Calculated properties

- Ca2Ag3In2 (C2/m), (100) surface, 15.3 Å film: PBEsol electronic density of states near the Fermi level (within about 0.2 eV) 0.576 states/eV per atom
- Ca2Pd2Cu(1 0 0) surface (Immm, No. 71), thickness t = 8.5 Å: HSE06 (remark: doubtful: it includes the strain energy of another functional's geometry) γ_surf 0.9 J/m²
- BeCu2Br4(1 0 0) surface (I-42m, No. 121), thickness t = 14.0 Å: LDA electron affinity χ 4.0 eV
- BaCuAs (P6_3/mmc, No. 194), Va_{Cu}× defect, 24-atom simulation cell: r2SCAN+SOC electronic density of states near the Fermi level (within about 0.4 eV) 0.209 states/eV per atom
- Zn2SnGeAs4(1 0 0) surface (I-4, No. 82), thickness t = 5.7 Å: HSE06 IP 5.2 eV
- ScRh6As4 (P-6m2, No. 187), Si_{As} defect (9-fold site), on 1 of 12 sublattice sites: HSE06 substitution energy -1.1 eV
- TaNb3Mo4 (Pmmm), neutral Mo vacancy (next to 6 Nb and 2 Ta), 32-atom cell: r2SCAN+rVV10 electronic density of states near the Fermi level (within about 0.4 eV) 0.761 states/eV per atom
- marcasite-type nickel diselenide(1 0 0) surface, thickness t = 12.1 Å: r²SCAN mean NN distance 2.365 Å, slab thickness between the outermost nuclei 11.60 Å, minimum nearest-neighbour distance 2.256 Å
- In2Al4N5As (P3m1), neutral In vacancy (site 1 of 2), 48-atom cell: HSE06 (remark: doubtful) net spin magnetic moment per cell 0.500 Bohr magnetons, max. atomic spin moment m_s 0.380 Bohr magnetons
- HgTl2F2 (I4/mmm, No. 139), Hg_{Tl}× defect, 25-atom cell, μ_i = μ_i(pure element): r²SCAN energy of formation 1.8 eV
- HfPtGa (P-62c, No. 190), In_{Ga} defect, on 1 of 12 sublattice sites: HSE06 substitution energy 0.6 eV
- CoAg3Al3 (R3m, No. 160): MACE-MPA-0 (machine-learned potential) C44 27.75 GPa, ν_VRH 0.357, polycrystalline longitudinal sound velocity 4.386 km s⁻¹, v_t (polycrystal) 2.071 km s⁻¹, θ_D from elastic constants 276.2 K
- Ho2SbO2 (I4/mmm, No. 139): PBEsol magnetization M 1.6 Bohr magnetons per atom
- CuGa3As2Te2 (P-4m2, No. 115): r²SCAN lattice constant a 4.121 Å, c 11.77 Å
- CdSn3Se4 (R-3m), neutral Sn-on-Se antisite (next to 6 Sn), 32-atom cell: HSE06 calculated HOMO-LUMO energy gap ΔE_HL 0.000 eV
- HfZr5Al2N2 (Amm2, No. 38): PET-OMAD-S (machine-learned potential) mean atomic volume 17 Å³ per atom